Formula  Symmetry  Theory  Calculated change of the functional's gap to the zinc-blende form [eV]  Change of volume to the zinc-blende form [%]
LiI  Fm-3m  the relaxation of a second structure type (r²SCAN)  0.06  20.8